Computed values

formula	symmetry	system	method	remark	result
Mo4Cr3WMn4Mg4	P-43m	-	TM	doubtful	electronic DOS in a window of about ±0.4 eV centered on the Fermi energy 0.541 states/eV per atom; spin polarization near the Fermi level -52.04 %; highest spin moment of any atom 2.100 μB
In2Fe3Si4	Cmcm, no. 63	-	DFT (r2SCAN)	-	electronic DOS in a window of about ±0.4 eV centered on the Fermi energy 0.377 states/eV per atom
Zn2Fe	I4/mmm, no. 139	magnetic configuration: parallel	DFT (LDA)	-	electronic DOS in a window of about ±0.4 eV centered on the Fermi energy 0.532 states/eV per atom; spin polarization near the Fermi level -33.00 %; highest spin moment of any atom 2.314 μB
Bi2TiHf3As2	P-6m2, no. 187	-	DFT (PBEsol)	-	electronic DOS in a window of about ±0.4 eV centered on the Fermi energy 0.358 states/eV per atom; highest Γ-point phonon frequency of the simulation cell 279.2 cm^-1; relative energy E_rel (reference: P3m1 ordering) 1.748 meV atom⁻¹
HfTi4N	C2/c	+3.6% biaxial strain in the (010) plane, other dimensions held	DFT (r2SCAN)	-	electronic DOS in a window of about ±0.4 eV centered on the Fermi energy 0.895 states/eV per atom; E_strained − E_unstrained 36.95 meV atom⁻¹; mean in-plane normal stress in the tension-positive convention 9.802 GPa
Al7NiRh2Ru4	C2/m, no. 12	12 GPa	HISS	-	electronic DOS in a window of about ±0.4 eV centered on the Fermi energy 0.175 states/eV per atom
Al12NiCo3Ta8	R-3m, no. 166	-	DFT (r2SCAN)	-	electronic DOS in a window of about ±0.4 eV centered on the Fermi energy 0.698 states/eV per atom
Au6PdHf	C2/m, no. 12	ordered C2/m structure with 50% unlike-atom pairs	WC	-	electronic DOS in a window of about ±0.4 eV centered on the Fermi energy 0.420 states/eV per atom